formula	space group	system	functional	specific surface energy [J m-2]
orthorhombic BaMg5Ga2	Immm	(103) surface	r2SCAN	0.76
tetragonal Ba24CrSn7O40	I-4	(112) surface	r2SCAN	0.63
orthorhombic ScB3O6	Ibam	(031) surface	r2SCAN	0.75
monoclinic Cs8Hg7CrH8F48	Cm	(110) surface	r2SCAN	0.19
tetragonal Ti5VRh6	P4/mmm	(111) surface	r2SCAN	2.24
BaCa23Ti4O32	Cmmm	(110) surface	r2SCAN	0.64
tetragonal BaMg4Si3	P4/mmm	(102) surface	PBEsol	0.78
orthorhombic CuGeAsTe	I212121	(103) surface	r2SCAN+rVV10	0.66